With HSE, we obtain for a neutral niobium antisite on the tantalum site in Ru6NbTa2Ti3 (space group I4/mmm) (supercell of 24 atoms) a density of states within about 0.4 eV of the Fermi level of 0.705 states/eV per atom.